Computed values

DFT (r2SCAN) gives SnSiGe2 (space group P-4m2) (-0.75% biaxial strain in the (001) plane) an elastic strain energy of 1.147 meV atom⁻¹ and a mean biaxial stress (tension positive) of -0.904 GPa.
TPSS gives PbO (lead(II) oxide) (space group Imm2) (biaxial ε$_{∥}$ = -0.8%, (001) plane) an elastic strain energy of 0.587 meV atom⁻¹ and a mean biaxial stress (tension positive) of -0.629 GPa.